According to r2SCAN meta-GGA, Sc3Ir2PdAl3 (P-62m) has a colour CIELAB (L*) of 78, a colour CIELAB (a*) of 0.00, a colour CIELAB (b*) of -1 and a colour CIELAB (C*) of 1.
According to r2SCAN meta-GGA, Ti6FeCo (I4/mmm) has an interband ε2 (3 eV) of 19 and an interband ε2 (5 eV) of 7.4.
At the HSE06 hybrid DFT level, Tl2HfO3 (P21/m) shows a calculated band gap of 2.04 eV.
At the r2SCAN+rVV10 level, TaSeBr (C2/m) shows an interband ε2 (0.5 eV) of 18, an interband ε2 (0.75 eV) of 17, an interband ε2 (1 eV) of 4.8, an interband ε2 (1.25 eV) of 2.0, an interband ε2 (1.5 eV) of 0.90 and an interband ε2 (2 eV) of 3.7.
According to r2SCAN+rVV10 shifted to the HSE06 gap, CsLaGeSe4 (P2_1) has a calculated onset above band gap of 0.25 eV, an onset of direct absorption at 10 per μm of 3.44 eV, a direct absorption at 589 nm of 0.00 per μm and an efficiency of an ideal solar cell 0.5 μm thick by direct absorption of 6.4 %.
According to r2SCAN meta-GGA, ScRhSb2 (P-3m1) has a bulk modulus of 104 GPa.
According to r2SCAN meta-GGA, Ca3Cu4Zn2 (C2/m) has a nearest neighbours (Cu–Cu) of 2.49 Å, a nearest neighbours (Cu–Zn) of 2.50 Å and a nearest neighbours (Ca–Cu) of 2.92 Å.
At the r2SCAN+rVV10 level, C4H5N9Zn (P2_1/c) shows a formation energy of 0.05 eV/atom.